Within r2SCAN+rVV10 with HSE06 band edges, the point defect Sc_In in Sc₃In₃ZrSe₈ in R-3m (remark: further charges may be stable) is found to have an unpaired-electron count n_unp at a net charge of +1 of 1. Within r2SCAN with HSE06 band edges, the point defect Al_Si in alpha-LiAlSi₂O₆ is found to have an unpaired-electron count n_unp at a net charge of +1 of 0.00, an unpaired-electron count n_unp at a net charge of 0 of 1 and an unpaired-electron count n_unp at a net charge of -1 of 0.00. The point defect F_O in W₂O₃(PO₄)₂ in Pnma (Wyckoff position 4c at (0.49, 0.25, 0.11)) was studied in r2SCAN with HSE06 band edges (remark: further charges may be stable), where its unpaired-electron count n_unp at a net charge of +1 equals 0.00 and its unpaired-electron count n_unp at a net charge of 0 equals 1. The point defect La_Ca in Ca₆HfO₈ in Fm-3m was studied in r2SCAN with HSE06 band edges (remark: further charges may be stable), where its unpaired-electron count n_unp at a net charge of +1 equals 0.00 and its unpaired-electron count n_unp at a net charge of 0 equals 1. The point defect N_Se in BaLaAuTeSe₂ in Cmcm was studied in r2SCAN+rVV10 with HSE06 band edges (remark: further charges may be stable), where its unpaired-electron count n_unp at a net charge of 0 equals 1 and its unpaired-electron count n_unp at a net charge of -1 equals 0.00. The point defect Co_Al in Sr₂TbAlSe₅ in Cmc2₁ was studied in r2SCAN+rVV10 with HSE06 band edges, where its unpaired-electron count n_unp at a net charge of 0 equals 4, its unpaired-electron count n_unp at a net charge of -1 equals 3 and its unpaired-electron count n_unp at a net charge of -2 equals 2. O on F's site in Ca5(BO3)3F in Cm was studied in r2SCAN with HSE06 band edges (remark: further charges may be stable), where its unpaired-electron count n_unp at a net charge of 0 equals 1 and its unpaired-electron count n_unp at a net charge of -1 equals 0.00. Within r2SCAN with HSE06 band edges, Mg on Ge's site in Ag2MgGeS4 in I-4 is found to have an unpaired-electron count n_unp at a net charge of 0 of 2, an unpaired-electron count n_unp at a net charge of -1 of 1 and an unpaired-electron count n_unp at a net charge of -2 of 0.00. Within r2SCAN with HSE06 band edges, the point defect Baᵢ in BaSiN₂ in Cmce (remark: further charges may be stable) is found to have an unpaired-electron count n_unp at a net charge of +2 of 0.00, an unpaired-electron count n_unp at a net charge of +1 of 1 and an unpaired-electron count n_unp at a net charge of 0 of 2. Within r2SCAN with HSE06 band edges, the point defect V_O in CaAs₂O₆ in P-31m (remark: further charges may be stable) is found to have an unpaired-electron count n_unp at a net charge of +2 of 0.00, an unpaired-electron count n_unp at a net charge of 0 of 0.00, an unpaired-electron count n_unp at a net charge of -1 of 1 and an unpaired-electron count n_unp at a net charge of -2 of 0.00. The point defect O_F in SrCaNF in R3m was studied in r2SCAN with HSE06 band edges (remark: further charges may be stable), where its unpaired-electron count n_unp at a net charge of 0 equals 1 and its unpaired-electron count n_unp at a net charge of -1 equals 0.00. Within r2SCAN with HSE06 band edges, interstitial Y in YBiO3 in R3c is found to have an unpaired-electron count n_unp at a net charge of +3 of 0.00, an unpaired-electron count n_unp at a net charge of +2 of 1 and an unpaired-electron count n_unp at a net charge of +1 of 0.00. The point defect V_La in La₃BO₃N₂ in Pnma (Wyckoff position 4c at (0.13, 0.25, 0.73)) was studied in r2SCAN with HSE06 band edges, where its unpaired-electron count n_unp at a net charge of +3 equals 0.00, its unpaired-electron count n_unp at a net charge of -2 equals 1 and its unpaired-electron count n_unp at a net charge of -3 equals 0.00. The point defect Oᵢ in delta-tungsten trioxide was studied in r2SCAN with HSE06 band edges, where its unpaired-electron count n_unp at a net charge of +2 equals 0.00, its unpaired-electron count n_unp at a net charge of +1 equals 1, its unpaired-electron count n_unp at a net charge of 0 equals 0.00 and its unpaired-electron count n_unp at a net charge of -2 equals 0.00. S on Cl's site in ScOCl in Pmmn was studied in r2SCAN+rVV10 with HSE06 band edges, where its unpaired-electron count n_unp at a net charge of +3 equals 0.00, its unpaired-electron count n_unp at a net charge of +1 equals 0.00, its unpaired-electron count n_unp at a net charge of 0 equals 1 and its unpaired-electron count n_unp at a net charge of -1 equals 0.00. The point defect W_Al in w-aluminum nitride was studied in r2SCAN with HSE06 band edges, where its unpaired-electron count n_unp at a net charge of +3 equals 0.00, its unpaired-electron count n_unp at a net charge of +2 equals 1, its unpaired-electron count n_unp at a net charge of +1 equals 2, its unpaired-electron count n_unp at a net charge of 0 equals 1, its unpaired-electron count n_unp at a net charge of -1 equals 0.00 and its unpaired-electron count n_unp at a net charge of -2 equals 1. The point defect Zr_Sc in calcite-type scandium borate in R-3c was studied in r2SCAN with HSE06 band edges, where its unpaired-electron count n_unp at a net charge of +1 equals 0.00 and its unpaired-electron count n_unp at a net charge of 0 equals 1. The point defect Luᵢ in CaLu₂O₄ in Pnma was studied in r2SCAN with HSE06 band edges (remark: further charges may be stable), where its unpaired-electron count n_unp at a net charge of +3 equals 0.00 and its unpaired-electron count n_unp at a net charge of +2 equals 1. The point defect O_F in NaVO₂F₂ in P2₁ (position 2a, x/a = 0.12, y/b = 1.0, z/c = 0.89) was studied in r2SCAN with HSE06 band edges, where its unpaired-electron count n_unp at a net charge of +3 equals 0.00, its unpaired-electron count n_unp at a net charge of +2 equals 1, its unpaired-electron count n_unp at a net charge of +1 equals 0.00 and its unpaired-electron count n_unp at a net charge of -1 equals 0.00. Within r2SCAN with HSE06 band edges, the point defect Sb_Ge in Be₂GeSiAs₄ in I-4 is found to have an unpaired-electron count n_unp at a net charge of +1 of 0.00 and an unpaired-electron count n_unp at a net charge of 0 of 1. The point defect Nb_In in monoclinic indium niobate was studied in r2SCAN with HSE06 band edges (remark: further charges may be stable), where its unpaired-electron count n_unp at a net charge of +2 equals 0.00, its unpaired-electron count n_unp at a net charge of +1 equals 1 and its unpaired-electron count n_unp at a net charge of 0 equals 2. Within r2SCAN with HSE06 band edges, the point defect Fᵢ in BaAgSeF in P4/nmm is found to have an unpaired-electron count n_unp at a net charge of 0 of 1 and an unpaired-electron count n_unp at a net charge of -1 of 0.00. Within r2SCAN with HSE06 band edges, the point defect V_S in cubic zirconium oxysulfide (remark: further charges may be stable) is found to have an unpaired-electron count n_unp at a net charge of +2 of 0.00, an unpaired-electron count n_unp at a net charge of +1 of 1 and an unpaired-electron count n_unp at a net charge of 0 of 0.00. The point defect Sr_Ra in Ra₂SrSe₃ in P-3m1 was studied in r2SCAN+rVV10 with HSE06 band edges, where its unpaired-electron count n_unp at a net charge of +1 equals 1 and its unpaired-electron count n_unp at a net charge of 0 equals 0.00. Within r2SCAN with HSE06 band edges, Li vacancy in LiSbF6 in R-3 (remark: further charges may be stable) is found to have an unpaired-electron count n_unp at a net charge of 0 of 1 and an unpaired-electron count n_unp at a net charge of -1 of 0.00. Sb on Ge's site in wurtzite-stannite Cu2CdGeS4 in Pmn21 was studied in r2SCAN with HSE06 band edges, where its unpaired-electron count n_unp at a net charge of +1 equals 0.00, its unpaired-electron count n_unp at a net charge of 0 equals 1 and its unpaired-electron count n_unp at a net charge of -1 equals 0.00. The point defect Oᵢ in K₃VO₃S in P2₁/m was studied in r2SCAN with HSE06 band edges, where its unpaired-electron count n_unp at a net charge of +1 equals 1, its unpaired-electron count n_unp at a net charge of 0 equals 0.00, its unpaired-electron count n_unp at a net charge of -1 equals 1 and its unpaired-electron count n_unp at a net charge of -2 equals 0.00. C on O's site in K6Si2O7 in P21/c (site 2a at 0 0 0) was studied in r2SCAN with HSE06 band edges, where its unpaired-electron count n_unp at a net charge of +2 equals 0.00, its unpaired-electron count n_unp at a net charge of +1 equals 1, its unpaired-electron count n_unp at a net charge of 0 equals 2, its unpaired-electron count n_unp at a net charge of -1 equals 1 and its unpaired-electron count n_unp at a net charge of -2 equals 0.00. Within r2SCAN+rVV10 with HSE06 band edges, the point defect V_Zn in defect chalcopyrite zinc aluminum telluride (remark: further charges may be stable) is found to have an unpaired-electron count n_unp at a net charge of -1 of 1 and an unpaired-electron count n_unp at a net charge of -2 of 0.00. The point defect Y_Sr in BaSr₃F₈ in Pm-3m was studied in r2SCAN with HSE06 band edges (remark: further charges may be stable), where its unpaired-electron count n_unp at a net charge of +1 equals 0.00 and its unpaired-electron count n_unp at a net charge of 0 equals 1. The point defect V_Nb in Cu₃NbSe₂S₂ in Cmm2 was studied in r2SCAN with HSE06 band edges (remark: further charges may be stable), where its unpaired-electron count n_unp at a net charge of +1 equals 0.00, its unpaired-electron count n_unp at a net charge of 0 equals 1, its unpaired-electron count n_unp at a net charge of -1 equals 2 and its unpaired-electron count n_unp at a net charge of -2 equals 3. Within r2SCAN with HSE06 band edges, Ge on Sb's site in ScGeSbO6 in P42nm (remark: further charges may be stable) is found to have an unpaired-electron count n_unp at a net charge of 0 of 1 and an unpaired-electron count n_unp at a net charge of -1 of 0.00.